Calculated properties

With r²SCAN, we obtain for Zn in an interstitial position (Zn(i)) in Zr3TiN4 (space group R-3m) an E_b of one added Zn atom of -6.63 eV, an insertion voltage for a single Zn atom of -3.31 V, a volume change on inserting one Zn atom of 19.6 Å3 and a change in total cell magnetisation on addition of one zinc atom of 0.00 Bohr magnetons.

Calculations on interstitial Zn in MgRuO4 (space group P2/c) with r²SCAN (remark: with one Mg atom pushed out of its site, may include the filling of a band) yield an E_b of one added Zn atom of 2.19 eV and an insertion voltage for a single Zn atom of 1.09 V.

Calculations on Zn in an interstitial position (Zn(i)) in Nb3SiC (space group Cmcm) with r²SCAN (remark: with one C atom pushed out of its site, with the framework broken) yield an E_b of one added Zn atom of -5.22 eV.

With r²SCAN, we obtain for Zn in an interstitial position (Zn(i)) in cubic InN an E_b of one added Zn atom of -2.33 eV, an insertion voltage for a single Zn atom of -1.16 V, a volume change on inserting one Zn atom of 18.0 Å3 and a change in total cell magnetisation on addition of one zinc atom of 0.00 Bohr magnetons.

With r²SCAN, we obtain for Zn in an interstitial position (Zn(i)) in NdPdP (space group P6_3/mmc) (remark: with the framework broken) an E_b of one added Zn atom of -1.92 eV.

Calculations on Zn in an interstitial position (Zn(i)) in Zr2AlN MAX phase with r²SCAN yield an E_b of one added Zn atom of 0.31 eV, an insertion voltage for a single Zn atom of 0.15 V, a volume change on inserting one Zn atom of 6.8 Å3 and a change in total cell magnetisation on addition of one zinc atom of 0.00 Bohr magnetons.

Calculations on interstitial Zn in Cu8Ge3 (space group C2/m) with r²SCAN (remark: for that concentration alone, with the framework broken) yield an E_b of one added Zn atom of -0.25 eV.

With r²SCAN, we obtain for Zn in an interstitial position (Zn(i)) in BaCu10P4 (space group C2/m) (remark: with one Cu atom pushed out of its site, with the framework broken) an E_b of one added Zn atom of -0.35 eV.

Calculations on Zn in an interstitial position (Zn(i)) in CoNiSi4 (space group P4/mmm) with r²SCAN yield an E_b of one added Zn atom of -2.88 eV, an insertion voltage for a single Zn atom of -1.44 V, a volume change on inserting one Zn atom of 10.1 Å3 and a change in total cell magnetisation on addition of one zinc atom of 0.00 Bohr magnetons.

Calculations on Zn in an interstitial position (Zn(i)) in CaNiVO(PO4)2 (space group Pnma) with r2SCAN+U yield an E_b of one added Zn atom of -0.88 eV, an insertion voltage for a single Zn atom of -0.44 V, a volume change on inserting one Zn atom of 20.6 Å3 and a change in total cell magnetisation on addition of one zinc atom of 0.00 Bohr magnetons.

Calculations on Zn in an interstitial position (Zn(i)) in Ba5Co4MnO14 (space group P2_1) with r2SCAN+U yield an E_b of one added Zn atom of 1.13 eV, an insertion voltage for a single Zn atom of 0.56 V, a volume change on inserting one Zn atom of 14.2 Å3 and a change in total cell magnetisation on addition of one zinc atom of -2 Bohr magnetons.

Calculations on interstitial Zn in Sr2Pd6Ge (space group C2/m) with r²SCAN (remark: with the framework broken) yield an E_b of one added Zn atom of -0.88 eV.

With r²SCAN, we obtain for Zn in an interstitial position (Zn(i)) in A15 Nb3Te (remark: with the framework broken) an E_b of one added Zn atom of -5.31 eV.

With r²SCAN, we obtain for Zn in an interstitial position (Zn(i)) in Lu2Ge2O7 (space group C2/m) (remark: with the framework broken) an E_b of one added Zn atom of -2.40 eV.

With r²SCAN, we obtain for interstitial Zn in Hf2ZrN2 (space group R-3m) an E_b of one added Zn atom of -2.88 eV, an insertion voltage for a single Zn atom of -1.44 V, a volume change on inserting one Zn atom of 16.0 Å3 and a change in total cell magnetisation on addition of one zinc atom of 0.00 Bohr magnetons.

With r²SCAN, we obtain for Zn in an interstitial position (Zn(i)) in Zr5C3N2 (space group R-3m) an E_b of one added Zn atom of -6.23 eV, an insertion voltage for a single Zn atom of -3.11 V, a volume change on inserting one Zn atom of 15.7 Å3 and a change in total cell magnetisation on addition of one zinc atom of 0.00 Bohr magnetons.

Calculations on Zn in an interstitial position (Zn(i)) in Ruddlesden–Popper Ba3Zr2O7 with r²SCAN (remark: may include the filling of a band) yield an E_b of one added Zn atom of -5.89 eV and an insertion voltage for a single Zn atom of -2.95 V.

With r²SCAN, we obtain for Zn in an interstitial position (Zn(i)) in Cu5Ge2 (space group Cmcm) (remark: with one Cu atom pushed out of its site, with the framework broken) an E_b of one added Zn atom of -0.18 eV.

With r2SCAN+rVV10, we obtain for Zn in an interstitial position (Zn(i)) in Hg2CdSe3 (space group Cc) (remark: with one Hg atom pushed out of its site, with the framework broken) an E_b of one added Zn atom of -0.68 eV.

Calculations on Zn in an interstitial position (Zn(i)) in Fe2Pt (space group I4_1/amd) with r²SCAN (remark: with the framework broken) yield an E_b of one added Zn atom of -2.23 eV.

Calculations on interstitial Zn in Cr5N6 (space group P63/mcm) with r²SCAN (remark: may include the filling of a band) yield an E_b of one added Zn atom of -0.88 eV and an insertion voltage for a single Zn atom of -0.44 V.

With r2SCAN+U, we obtain for Zn in an interstitial position (Zn(i)) in Ca2Nd2FeNb3O14 (space group P2/c) (remark: 4f moments left out) an E_b of one added Zn atom of -1.38 eV, an insertion voltage for a single Zn atom of -0.69 V, a volume change on inserting one Zn atom of 17.1 Å3 and a change in total cell magnetisation on addition of one zinc atom of 0.00 Bohr magnetons.

Calculations on Zn in an interstitial position (Zn(i)) in MnP-type PdGe with r²SCAN yield an E_b of one added Zn atom of -1.60 eV, an insertion voltage for a single Zn atom of -0.80 V, a volume change on inserting one Zn atom of 18.3 Å3 and a change in total cell magnetisation on addition of one zinc atom of 0.00 Bohr magnetons.

With r²SCAN, we obtain for Zn in an interstitial position (Zn(i)) in LaAu2In4 (space group Pnma) an E_b of one added Zn atom of -1.02 eV, an insertion voltage for a single Zn atom of -0.51 V, a volume change on inserting one Zn atom of 21.6 Å3 and a change in total cell magnetisation on addition of one zinc atom of 0.00 Bohr magnetons.